Calculated properties

optPBE-vdW gives tetragonal MgAu<sub>2</sub>Se<sub>4</sub> (I4<sub>1</sub>/a) a formation energy per atom of -0.39 eV per atom.
SCAN+rVV10 gives TaHfW4Mo2 (P-4m2) (remark: doubtful: it includes the strain energy of another functional's geometry) a formation energy per atom of -0.07 eV per atom.
optB88-vdW gives orthorhombic MgSiPAs (I2<sub>1</sub>2<sub>1</sub>2<sub>1</sub>) (remark: doubtful: it includes the strain energy of another functional's geometry) a formation energy per atom of -0.41 eV per atom.
DFT (PBEsol) predicts that Ti3Ge (Pm-3m) has a formation energy per atom of -0.45 eV per atom.